Computed values

compound	system	method	remark	⁶⁷Zn quadrupole coupling constant (C_Q) [MHz]
amorphous In-Ga-Zn oxide (In:Ga:Zn = 1:1:4)	Zn atom (bonded to 4 O at 1.95 to 2.05 Å) (the 3rd highest in coupling of 3 such), defect-free, quenched sample 5	r2SCAN with semicore states	such values missed their lab check; a learned potential made the glass	-16.1